Simulation summary

Crystal & Case & Theory & Remark & Vibrational frequency of B in the fixed host (lowest of three modes) [cm⁻¹] & Vibrational frequency of B in the fixed host (middle of three modes) [cm⁻¹] & Vibrational frequency of B in the fixed host (highest of three modes) [cm⁻¹] \\
\hline
single B atom inserted into amorphous Ru$_{50}$Ta$_{50}$ & in one cell, at the most stable site, with nearby atoms Ru 2.08, Ru 2.14, Ru 2.18, Ta 2.31, Ru 2.50, Ta 2.59, Ta 2.61, Ta 2.67 Å away & r2SCAN meta-GGA & a learned potential made the glass & 302 & 531 & 660 \\
B at a subsurface interstitial site of Cu(110) & 1.8 B atoms/nm², most stable site up to 2.15 Å deep & rev-vdW-DF2 & a host atom moved far off its site & 280 & 347 & 572 \\